Calculated properties

| Crystal | Symmetry | Theory | Theoretical band gap [eV] |
|---|---|---|---|
| K5RbOTe2 | I4mm | DD-RSH-CAM | 2.95 |